DFT results

HSE06 predicts that Al_{Ga}-F_{i} in wurtzite GaN (charge 0, spin 1/2, about Cs symmetry, nucleus: Ga with 4 N at 1.88 to 1.95 Å, 1.88 Å from the atom with the most spin) (remark: this charge is never the stable one; the isotropic part lacks core polarization) has an isotropic ⁶⁹Ga hyperfine coupling a of -106 MHz and an axial ⁶⁹Ga hyperfine coupling b (A∥ = a + 2b) of 1.54 MHz.